Calculated properties

Re₄Zr₉P (P6₃/mmc) was studied in r2SCAN meta-GGA, where its theoretical density equals 9.51 g/cc, its E_hull (compound itself excluded from the hull) equals 20 meV/atom, its crystal binding energy relative to isolated atoms equals 6.46 eV/atom and its density of states at the Fermi level equals 0.99 per eV per atom.
Within r2SCAN meta-GGA, CdAg₂SiTe₃S (Cm) is found to have a theoretical density of 5.53 g/cc, an E_hull (compound itself excluded from the hull) of 60 meV/atom and a crystal binding energy relative to isolated atoms of 2.94 eV/atom.